- Ni2GeSi (P2_1/m, No. 11): r²SCAN total magnetic moment per atom 0.00 Bohr magnetons per atom
- corundum Ir2O3: r²SCAN calculated smallest direct band-gap energy Eg,dir 1.46 eV
- BaZrB2O6 (R-3c, No. 167): r2SCAN+rVV10 E_f -3.22 eV/atom
- AlGaPt (F-43m, No. 216): GGA-PBEsol crystal density 9.42 g/cm³, ΔE vs. competing phases 26 meV/atom, Fermi-level density of states 0.38 per eV per atom
- VAlSeS3 (P-1, No. 2): r2SCAN+rVV10 total magnetic moment per atom 0.25 Bohr magnetons per atom
- Mn2SBr2 (Cmcm, No. 63): r2SCAN+rVV10 E_f -1.08 eV/atom
- AgRuO5P (P2_12_12_1, No. 19): HSE06+D3 largest atomic magnetic moment 0.90 μB, magnetization 0.00 T, FM stabilisation energy against the most favourable competing order -190 meV per magnetic atom
- MnIrAl (I4/mmm): r²SCAN FM stabilisation energy against the most favourable competing order -199 meV per magnetic atom
- Mg3TaO5 (I-4m2): r²SCAN total magnetic moment per atom 0.00 Bohr magnetons per atom
- GaBiO3 (R-3, No. 148): r²SCAN electronic dielectric permittivity εel (r2SCAN meta-GGA) 4.21
- CaBi (P63/mmc): r²SCAN cell volume per atom 34.3 Å3/atom
- Sn2AlIr3Ta3Li (Imm2, No. 44): HSE calculated VBM–CBM gap 1.37 eV
- Ni16Co5Zr3 (P-43m, No. 215): r²SCAN bulk modulus B0 191 GPa
- Mn3SrO4(1 0 0) slab (Cc, No. 9): r2SCAN+U surface energy 0.85 J m⁻²
- AlYbLiF6 (P-31c, No. 163): HSE calculated VBM–CBM gap 2.95 eV
- Mn3CoIr4 (P-3m1): r²SCAN modulus of rigidity 119 GPa, Young's modulus 303 GPa
- CaPdAs (Pnma): r²SCAN cell volume per atom 19.7 Å3/atom
- NbAg2SbO6(0 0 1) slab (C2/m, No. 12): r²SCAN surface energy 0.63 J m⁻²
- Pr2ZnIn (Fm-3m): r²SCAN crystal density 6.87 g/cm³, ΔE vs. competing phases 27 meV/atom, Fermi-level density of states 0.93 per eV per atom
- SrP3 (C2/m): r²SCAN crystal density 3.36 g/cm³, ΔE vs. competing phases -30 meV/atom, Fermi-level density of states 0.01 per eV per atom
- Ta2InN2 (P-3m1, No. 164): r²SCAN E_f -0.74 eV/atom
- C9S(1 0 0) slab (C2/m, No. 12): r2SCAN+rVV10 ionization energy 4.55 eV
- Mo2Si2O7 (P2_1/c, No. 14): r2SCAN+U modulus of rigidity 77 GPa, Young's modulus 199 GPa
- RhLaSiO5 (P2_12_12_1, No. 19), spin-restricted: r²SCAN calculated VBM–CBM gap 1.50 eV
- Sc3N (P-3m1, No. 164): r²SCAN crystal density 3.44 g/cm³, ΔE vs. competing phases 24 meV/atom, E_coh per atom 5.29 eV/atom, Fermi-level density of states 0.46 per eV per atom
- Ti4Ni3Sn4 (P-43m), (310) surface, no spin: r²SCAN surface energy 1.69 J m⁻²
- Er4Mn3Rh13B4 (Amm2): r²SCAN (remark: 4f moments left out) total magnetic moment per atom 0.00 Bohr magnetons per atom
- Zr2HfN4 (Cmc2_1, No. 36): r²SCAN cell volume per atom 12.1 Å3/atom
- RuCoLaCaO6 (P2_1, No. 4): r2SCAN+U cell volume per atom 12.0 Å3/atom
- RuFeY5 (Cc, No. 9): r²SCAN largest atomic magnetic moment 2.43 μB, magnetization 0.00 T, magnitude of the spin polarization at the Fermi level 0.00 %, FM stabilisation energy against the most favourable competing order -43 meV per magnetic atom
- MnOF (Pmn2_1, No. 31): r2SCAN+U largest atomic magnetic moment 3.45 μB, magnetization 1.41 T, magnitude of the spin polarization at the Fermi level 100 %
- Cu4Mn3Si (R-3m, No. 166): r²SCAN modulus of rigidity 53 GPa, Young's modulus 137 GPa